DFT results

Neutral O at an interstitial site in Al₃Ga₂P₅ [No. 119] (50-atom simulation cell) was studied in MS0, where its theoretical max. energy gap near EF equals 2.180 eV and its theoretical energy gap between occupied and unoccupied states equals 2.180 eV.
Within SevenNet-0+D3(BJ) (machine-learned potential), Hf₂ZrSe₆ [No. 162] is found to have a Voigt–Reuss–Hill shear modulus of 19.46 GPa, a polycrystalline Young's modulus (Hill) of 49.41 GPa, a single-crystal elastic constant C11 of 95.98 GPa, a single-crystal elastic constant C12 of 30.69 GPa, a single-crystal elastic constant C13 of 14.55 GPa and a single-crystal elastic constant C33 of 42.20 GPa.
Within HSE06, a neutral Ta self-interstitial in TaVO₄ [No. 12] (36-atom simulation cell) is found to have a theoretical max. energy gap near EF of 1.212 eV, a theoretical energy gap between occupied and unoccupied states of 1.212 eV, a total magnetic moment per cell of 17 μB and a largest local spin magnetic moment μ_spin of 2.287 μB.
A substitutional Zr impurity at the Nb site in beta-W-type InNb₃ (1-in-24 replacement) was studied in r2SCAN, where its average DOS within approximately ±0.4 eV of the Fermi level equals 1.162 states/eV per atom.
The (001) surface of Au2Ag3Zn6 [C2/m] (10.0 Å film) was studied in WC (remark: doubtful), where its average DOS within approximately ±0.2 eV of the Fermi level equals 0.296 states/eV per atom.
TaZr₂Si₂ (100) [No. 127] (6.8 Å thick) was studied in PET-OMAD-S (machine-learned potential), where its specific surface energy equals 2.54 J m-2.
Within LMBJ, a substitutional Pb impurity at the Ge site (next to 1 Al and 3 Ge) in AlGeP [No. 156] (1-in-8 replacement) is found to have a theoretical max. energy gap near EF of 0.668 eV and a theoretical energy gap between occupied and unoccupied states of 0.668 eV.
Within HISS, a neutral Fe self-interstitial in FeNa₂Se₂ [No. 72] (30-atom simulation cell) (remark: not the ground state; doubtful: the cells may differ in a second way, such as a distortion that only some of them made, so their differences needn't come from the stated change) is found to have a theoretical max. energy gap near EF of 1.780 eV and a theoretical energy gap between occupied and unoccupied states of 1.780 eV.
An ultrathin sheet of Sb₂Te₃ [No. 164] (number of layers: 1) was studied in HISS, where its E_vac − E_VBM equals 5.37 eV.
Within r2SCAN+rVV10, a neutral Au-on-Ni antisite (site 1 of 2) in CuAuNi₂ [No. 119] (32-atom simulation cell) is found to have an average DOS within approximately ±0.4 eV of the Fermi level of 0.825 states/eV per atom, a spin polarisation near the Fermi level of -59.87 %, a total magnetic moment per cell of 8.697 μB and a largest local spin magnetic moment μ_spin of 0.735 μB.
Within r2SCAN+rVV10, Zn₄Pt₅Fe (110) [No. 123] (4.0 Å thick) is found to have a specific surface energy of 2.15 J m-2.
CaYNi2As2 [P-3m1] was studied in PBEsol, where its formation enthalpy equals -0.99 eV/atom.
The (11-20) surface of KAuCl2 [P63/mmc] (7.4 Å film) was studied in HSE06, where its theoretical electronic band gap equals 4.82 eV.
Within PBEsol, the (11-20) surface of HgGa4As4S [R3m] (4.0 Å film) (remark: doubtful: the cells may differ in a second way, such as a distortion that only some of them made, so their differences needn't come from the stated change) is found to have an electron affinity χ of 3.86 eV.
The (100) surface of Ir2PdSi2 [P4/mbm] (14.0 Å film) was studied in SevenNet-0 (machine-learned potential), where its specific surface energy equals 1.06 J m-2.
Co₄HfGe₆ (100) [No. 121] (9.2 Å thick) was studied in HSE06, where its average DOS within approximately ±0.2 eV of the Fermi level equals 0.282 states/eV per atom.